| compound | system | functional | remark | result |
|---|---|---|---|---|
| extra Tl atom in porous organosilicate glass (SiCOH) with two methyl groups to three Si | charge +1, mean over cells | DD-PBE0 on r²SCAN geometries | not checked against measurements; the glass is a bond-switching model; a saddle is unconfirmed | Em for migration 10 Å away from the lowest-energy site 0.34 eV |
| substitutional palladium on an ruthenium site in a-Ru46W28N26 | mean over sites | PBEsol on r²SCAN geometries | not checked against measurements; a learned potential made the glass; only 1 site gave a value; sites were chosen for an easy hop of the host's atom | energy gained on bringing a Ru vacancy from far away to a neighbouring site 0.42 eV |